Simulation summary

DFT-HSE06 predicts that a neutral O vacancy in BO₃Tl₃ in P6₃/m (28-atom cell, from the pure elements) (remark: doubtful: it includes the strain energy of another functional's geometry) has an energy of formation of 4.8 eV.